Compound	Case	Functional	Remark	Result
clean TiN(100)	MoO2Cl2 adsorbed on a full inhibitor layer of CF3C2H4SH (bound by CF3C2H4SH → C3H4SF3* + ½ H2; 5.6 per nm²), at a gas pressure of 10 Pa, in a 1.78 nm² simulation cell	transition-state theory on rev-vdW-DF2//r²SCAN+rVV10	not checked against measurements; its electronic state is in doubt; with estimated vibrations	log10 of the equilibrium fractional coverage of the molecular (non-dissociated) precursor state at 400 °C, ignoring its reactions -11.8
amorphous Al$_{2}$O$_{3}$ with 7.2 OH/nm²	reaction MoCl5 → MoCl4* + Cl* at a full inhibitor layer of 1,2-ethanedithiol (bound by ethanedithiol + OH* → C2H5S2* + H2O; 2.7 per nm²), 1.11 nm² supercell	rev-vdW-DF2//r²SCAN+rVV10	not checked against measurements; one patch of a glass that a learned potential made; the slab has a lower form	reaction energy to the adsorbed products, relative to the separated reactants -0.29 eV
bare W(110) surface	tricarbonyl(trimethylenemethane)ruthenium adsorbed on a full inhibitor layer of aniline (bound by aniline → C6H6N* + ½ H2; 2.7 per nm²), less one molecule per cell,, at a gas pressure of 10 Pa, in a 1.48 nm² simulation cell	transition-state theory on rev-vdW-DF2//r²SCAN+rVV10	not checked against measurements; with estimated vibrations	log10 of the equilibrium fractional coverage of the molecular (non-dissociated) precursor state at 250 °C, ignoring its reactions 0.0
amorphous HfO2 with 6.7 OH per nm²	reaction O-H* + Hf(NMe2)4 → O-Hf(NMe2)3* + HNMe2 (Hf(NMe2)4 = tetrakis(dimethylamido)hafnium) at a full inhibitor layer of FC6H4NH2 (bound by FC6H4NH2 + OH* → C6H5NF* + H2O; 3.3 per nm²), 1.19 nm² cell, gas at 10 Pa	transition-state theory on rev-vdW-DF2//r²SCAN+rVV10	not checked against measurements; a surface atom is drawn up, over an unknown barrier; from a constrained structure, not a true saddle; one patch of a glass that a learned potential made; the inhibitors move aside, over an unknown barrier; with estimated vibrations	log10 of the site-normalized net reaction rate in s⁻¹ at 150 °C, with competing channels neglected -13.2; log10 of the site-normalized net reaction rate in s⁻¹ at 250 °C, with competing channels neglected -11.7; log10 of the site-normalized net reaction rate in s⁻¹ at 350 °C, with competing channels neglected -10.7
bare Ru(0001) surface	reaction Ru(EtCp)2 → C14H17Ru* + H* (by C-H scission; Ru(EtCp)2 = bis(ethylcyclopentadienyl)ruthenium) at a full inhibitor layer of phenylphosphonic acid (bound by PhPO3H2 → PC6H6O3* + ½ H2; 1.9 per nm²), at a gas pressure of 10 Pa, in a 1.57 nm² simulation cell	transition-state theory on rev-vdW-DF2//r²SCAN+rVV10	not checked against measurements; with estimated vibrations	Arrhenius E$_{a}$ of the reaction from the adsorbed state at 250 °C 1.75 eV; log10(k/s⁻¹) from the adsorbed state at 250 °C -4.1; log10 of the reverse rate constant in s⁻¹ at 250 °C 10.9; base-10 logarithm of the reactive sticking coefficient, 250 °C -13.4
amorphous SiO2 with 4.1 OH per nm²	reaction O-H* + Si(NCO)4 → O-Si(NCO)3* + HNCO at a full inhibitor layer of (dimethylamino)trimethylsilane (bound by SiMe3(NMe2) + H* → SiC3H9* + C2H7N; 2.8 per nm²), 1.45 nm² cell, gas at 10 Pa	transition-state theory on ωB97M-V//r²SCAN+rVV10	not checked against measurements; one patch of a glass that a learned potential made; the slab has a lower form; with estimated vibrations	log10 of the site-normalized net reaction rate in s⁻¹ at 150 °C, with competing channels neglected -25.1; log10 of the site-normalized net reaction rate in s⁻¹ at 250 °C, with competing channels neglected -21.0; log10 of the site-normalized net reaction rate in s⁻¹ at 350 °C, with competing channels neglected -18.2
bare Cu(111) surface	reaction [C4H10O3P]* + HfI4 → I* + [C4H10O3P]HfI3* at a full inhibitor layer of butylphosphonic acid (bound by BuPO3H2 → PC4H10O3* + ½ H2; 5.4 per nm²), less one molecule per cell,, 1.48 nm² supercell	optB88-vdW//r²SCAN+rVV10	not checked against measurements; a lower path may exist; the reference layer relaxed to a lower form; the top may be a constrained point on the way into the layer	ΔE$_{TS}$ (vs. separated reactants) 1.77 eV
amorphous WO3 with 4.1 OH per nm² (a model of tungsten's native oxide)	reaction O-[C5H13O2Si]* + MoO2Cl2 → O-MoO2Cl* + [C5H13O2Si]Cl at a full inhibitor layer of trimethoxy(propyl)silane (bound by Si(nPr)(OMe)3 + H* → SiC5H13O2* + CH4O; 2.0 per nm²), 1.46 nm² cell, gas at 10 Pa	transition-state theory on optB88-vdW//r²SCAN+rVV10	not checked against measurements; an unconfirmed saddle; one patch of a glass that a learned potential made; the separated products may be too high; with estimated vibrations	log10 of the site-normalized net reaction rate in s⁻¹ at 250 °C, with competing channels neglected -10.6; log10 of the site-normalized net reaction rate in s⁻¹ at 400 °C, with competing channels neglected -8.4; log10 of the site-normalized net reaction rate in s⁻¹ at 550 °C, with competing channels neglected -7.0
OH-terminated a-MoO$_{3}$ (4.1 OH/nm²) as a model for molybdenum native oxide	reaction Ru(tmm)(CO)3 → Ru(tmm)(CO)2* + CO (Ru(tmm)(CO)3 = tricarbonyl(trimethylenemethane)ruthenium) at a full inhibitor layer of pyridine (bound by pyridine → C5H4N* + H*; 2.0 per nm²), at a gas pressure of 10 Pa, in a 1.46 nm² simulation cell	transition-state theory on HSE06-D3(BJ)//r²SCAN+rVV10	not checked against measurements; a structure isn't fully relaxed; its electronic state is in doubt; one patch of a glass that a learned potential made; with estimated vibrations	Arrhenius E$_{a}$ of the reaction from the adsorbed state at 250 °C 1.83 eV; log10(k/s⁻¹) from the adsorbed state at 250 °C -3.6
bare cubic TaN(100), distorted	reaction Ru(acac)3 → Ru(acac)2* + acac* (Ru(acac)3 = tris(acetylacetonato)ruthenium), 1.54 nm² cell, gas at 10 Pa	transition-state theory on rev-vdW-DF2//r²SCAN+rVV10	this method missed its lab check on sticking probabilities; crowded by its periodic images; from a constrained structure, not a true saddle; its electronic state is in doubt; the adsorbed molecule has a nearly broken bond; the ideal slab's distortion is peculiar to this cell; with estimated vibrations	Arrhenius E$_{a}$ of the reaction from the adsorbed state at 250 °C 0.50 eV; log10(k/s⁻¹) from the adsorbed state at 250 °C 7.2
Mo(110), with half a layer of O in threefold hollows (2×1)	reaction O-[C3H9Si]* + Hf(NMe2)4 → O-Hf(NMe2)3* + [C3H9Si]NMe2 (Hf(NMe2)4 = tetrakis(dimethylamido)hafnium) at a full inhibitor layer of (dimethylamino)trimethylsilane (bound by SiMe3(NMe2) → SiC3H9* + C2H6N*; 1.1 per nm²), 1.82 nm² cell	r²SCAN+rVV10	not checked against measurements; other bonds change too	reaction energy to the adsorbed products, relative to the separated reactants -1.15 eV; reaction energy between isolated reactants and isolated products -1.26 eV
GaN(0001), with OH on three in four of the top Ga atoms and H2O on the rest	reaction O-H* + HfCl4 → O-HfCl3* + HCl, 1.05 nm² cell	rev-vdW-DF2//r²SCAN+rVV10	r2SCAN+rVV10 missed its lab check on barriers; a lower path may exist; includes a surface proton's move; other bonds change too; the polar slab has an unscreened field; the slab has a lower form	transition-state energy relative to the adsorbed state 0.33 eV
hydroxylated monoclinic ZrO2(-111), with 4.5 bridging OH per nm², carrying the product of O-H* + Ru(cymene)(chd) → O-Ru(cymene)(chd·H)*	reaction Ru(cymene)(chd·H)* + H2 → RuH(cymene)(chd·H)* + H* (with that H on an atom that held the fragment), 1.33 nm² cell	optB88-vdW//r²SCAN+rVV10	not checked against measurements	reaction energy to the adsorbed products, relative to the separated reactants 0.06 eV
amorphous Si$_{3}$N$_{4}$ at coverages of 4.3 NH$_{2}$/nm² and 4.3 NH/nm² after conversion of one N-H* site to N-WF$_{5}$* by WF$_{6}$ with release of HF	reaction WF5* + H2 → WHF4* + HF, at a gas pressure of 10 Pa, in a 1.16 nm² simulation cell	transition-state theory on optB88-vdW//r²SCAN+rVV10	not checked against measurements; its edge-sharing tetrahedra may be unusually reactive; one patch of a glass that a learned potential made; the precursor's own reaction is doubtful; the slab has a lower form	log10 of the site-normalized net reaction rate in s⁻¹ at 150 °C, with competing channels neglected -13.9; log10 of the site-normalized net reaction rate in s⁻¹ at 250 °C, with competing channels neglected -10.2; log10 of the site-normalized net reaction rate in s⁻¹ at 350 °C, with competing channels neglected -7.7; log10 of the site-normalized net reaction rate in s⁻¹ at 450 °C, with competing channels neglected -6.0
Si$_{0.5}$Ge$_{0.5}$(100) with Si-OH and Ge-H on every dimer, zigzagging between the two sides of the row	reaction Ge-H* + MoOCl4 → Ge-(MoOCl4·H)*, at a gas pressure of 10 Pa, in a 1.22 nm² simulation cell	transition-state theory on optB88-vdW//r²SCAN+rVV10	r2SCAN+rVV10 missed its lab check on sticking probabilities; an electron probably moves on adsorption; one random arrangement of the alloy; with estimated vibrations	log10(k/s⁻¹) from the adsorbed state at 250 °C 0.6
bare Rh(111) surface	tetrakis(dimethylamido)hafnium adsorbed on a full inhibitor layer of butanethiol (bound by BuSH → C4H9S* + ½ H2; 7.0 per nm²), less one molecule per cell,, 0.99 nm² supercell	rev-vdW-DF2//r²SCAN+rVV10	not checked against measurements; its electronic state is in doubt; r2SCAN+rVV10's magnetism here may be an artefact; the reference layer relaxed to a lower form	E$_{ads}$ of the molecule (negative = bound) -0.58 eV
Si(100)-(2×1), with one Cl on each dimer atom	reaction Cl* + HfCp(NMe2)3 → NMe2* + Hf(C5H5)Cl(NMe2)2 (HfCp(NMe2)3 = (cyclopentadienyl)tris(dimethylamido)hafnium), 1.18 nm² cell	rev-vdW-DF2//r²SCAN+rVV10	not checked against measurements	reaction energy to the adsorbed products, relative to the separated reactants -1.23 eV; reaction energy between isolated reactants and isolated products -0.82 eV; by-product desorption energy 0.41 eV
bare Pt(111)	reaction C4H7O* → C4H6O + H* at a full inhibitor layer of butanal (bound by butanal → C4H7O* + ½ H2; 5.4 per nm²), 1.67 nm² cell	r²SCAN+rVV10	the reference surface relaxed to a lower form	C–H separation at the saddle point for the bond that breaks 1.51 Å; C–Pt separation at the saddle point for the bond that breaks 1.97 Å; lower bound on the imaginary frequency of the transition state 942 cm-1; ZPE contribution to the barrier height -0.17 eV